Q: What does HSE06-D3(BJ)//r2SCAN+rVV10 with a CCSD(T) cluster correction give for the etch step (*O)Si(OH)3 + H2O(g) + NH3(g) → *OH + NH3(g) + Si(OH)4(g) (H2O breaking the last Si-O back bond, with NH3 as the proton's relay; once the site has reacted with 1 H2O) on low-quartz SiO$_2$ (0001) surface covered with geminal silanols at 9.7 OH groups per nm² (1.44 nm² cell) (remark: not checked against measurements)?
A: The pre-reaction coadsorption energy of the two molecules (negative values indicate binding) is -1.10 eV.

Q: What does r2SCAN+rVV10 give for the etch step (*Si)(*SiH)2SiH + HF(g) + H2O(g) → (*Si)(*SiH)2SiF + H2(g) + H2O(g) (HF replacing H, with H2O as the proton's relay) on Si(110), with one H on each top Si atom (1.25 nm² cell) (remark: not checked against measurements)?
A: The pre-reaction coadsorption energy of the two molecules (negative values indicate binding) is -0.71 eV, the reaction energy ΔE$_r$ (free reactants → free products) is -1.01 eV, the adsorbed product complex energy with respect to the isolated reactants is -1.29 eV and the desorption energy E$_{des}$ of both gas-phase products is 0.28 eV.

Q: What does rev-vdW-DF2//r2SCAN+rVV10 give for the etch step (*Ge)(*GeH)2GeH + HF(g) + H2O(g) → (*Ge)(*GeH)2GeF + H2(g) + H2O(g) (HF replacing H, with H2O as the proton's relay) on H-Ge(110) surface with each top Ge atom singly terminated (1.36 nm² cell) (remark: not checked against measurements)?
A: The pre-reaction coadsorption energy of the two molecules (negative values indicate binding) is -0.63 eV, the reaction energy ΔE$_r$ (free reactants → free products) is -0.44 eV, the adsorbed product complex energy with respect to the isolated reactants is -0.79 eV and the desorption energy E$_{des}$ of both gas-phase products is 0.35 eV.

Q: What does RPBE//r2SCAN+rVV10 give for the etch step (*N)2ZrF2 + HF(g) + H2O(g) → (*N)ZrF3 + *NH + H2O(g) (HF breaking the Zr-N back bond, with H2O as the proton's relay; once the site has reacted with 1 HF; Zr in place of the reacting Si atom; the site also has a dative bond to *NH; the site also has a dative bond to *NH2) on (0001) face of beta-Si$_3$N$_4$ carrying 6.0 NH$_2$ and 6.0 NH groups per square nanometer (1.50 nm² cell) (remark: not checked against measurements)?
A: The pre-reaction coadsorption energy of the two molecules (negative values indicate binding) is -0.34 eV.

Q: What does rev-vdW-DF2//r2SCAN+rVV10 give for the etch step (*Si)2Ge(OH)2 + H2O(g) + H2O(g) → (*Si)Ge(OH)3 + *SiH + H2O(g) (H2O breaking the Ge-Si back bond, with a second H2O as the proton's relay; once the site has reacted with 1 H2O) on H-terminated Si$_{0.5}$Ge$_{0.5}$(100)-(2×1) with one H per dimer atom (at the Ge that starts bonded to O at 1.79, O at 1.81, Si at 2.40 and Si at 2.41 Å, whose 2.40 Å bond breaks, 1.22 nm² cell) (remark: not checked against measurements; one random arrangement of the alloy)?
A: The pre-reaction coadsorption energy of the two molecules (negative values indicate binding) is -1.06 eV, the reaction energy ΔE$_r$ (free reactants → free products) is 0.14 eV, the reaction energy from separated reactants to separated products at the most favorable site found is 0.02 eV, the adsorbed product complex energy with respect to the isolated reactants is -0.31 eV and the E$_{des}$ of the gaseous product is 0.45 eV.